Computed values

r²SCAN run on ordered Mg0.75Hg0.25Se (space group P-43m) (remark: signs depend on the cell's orientation) finished: nonlinear optical coefficient d14 = 15.0 pm/V
r²SCAN run on Zr2Pt2AlSb (space group I-42d) (remark: signs depend on the cell's orientation) finished: nonlinear optical coefficient d14 = 42.4 pm/V
r²SCAN run on TiLaO2N (space group I212121) (remark: signs depend on the cell's orientation) finished: nonlinear optical coefficient d14 = 9.17 pm/V
r²SCAN run on half-Heusler IrHfSb (space group F-43m) (remark: signs depend on the cell's orientation) finished: nonlinear optical coefficient d14 = -144 pm/V
r²SCAN run on BaSn3O4 (space group P-62c) (remark: signs depend on the cell's orientation) finished: nonlinear optical coefficient d11 = -1.54 pm/V
r²SCAN run on CdAg4Ge2S7 (space group Cc) (remark: signs depend on the cell's orientation) finished: nonlinear optical coefficient d11 = 33.4 pm/V, nonlinear optical coefficient d31 = 20.9 pm/V, nonlinear optical coefficient d33 = -19.1 pm/V, nonlinear optical coefficient d12 = -14.1 pm/V, nonlinear optical coefficient d13 = 7.14 pm/V, nonlinear optical coefficient d32 = -5.94 pm/V
r²SCAN run on ordered GeSe1.5S0.5 (space group Cm) (remark: signs depend on the cell's orientation) finished: nonlinear optical coefficient d11 = -4.62 pm/V, nonlinear optical coefficient d33 = 3.41 pm/V, nonlinear optical coefficient d32 = -2.04 pm/V, nonlinear optical coefficient d13 = -0.93 pm/V, nonlinear optical coefficient d12 = 0.47 pm/V, nonlinear optical coefficient d31 = -0.16 pm/V
r²SCAN run on MoTeSe (space group R3m) (remark: signs depend on the cell's orientation) finished: nonlinear optical coefficient d33 = 31.2 pm/V, nonlinear optical coefficient d22 = 12.6 pm/V, nonlinear optical coefficient d31 = -4.89 pm/V
r²SCAN run on chalcopyrite ZnSiAs2 (space group I-42d) (remark: signs depend on the cell's orientation) finished: nonlinear optical coefficient d14 = 90.1 pm/V
r²SCAN run on HfTiO4 (space group I41md) (remark: signs depend on the cell's orientation) finished: nonlinear optical coefficient d33 = 2.72 pm/V, nonlinear optical coefficient d31 = -0.31 pm/V
r²SCAN run on SrCaMgSi2O7 (space group P21) (remark: signs depend on the cell's orientation) finished: nonlinear optical coefficient d23 = 0.14 pm/V, nonlinear optical coefficient d22 = 0.08 pm/V, nonlinear optical coefficient d16 = -0.08 pm/V, nonlinear optical coefficient d14 = 0.04 pm/V
r²SCAN run on SnAu2BaSe3S (space group P1) (remark: signs depend on the cell's orientation) finished: nonlinear optical coefficient d13 = -5.44 pm/V, nonlinear optical coefficient d33 = 4.31 pm/V, nonlinear optical coefficient d14 = 3.76 pm/V, nonlinear optical coefficient d32 = -0.15 pm/V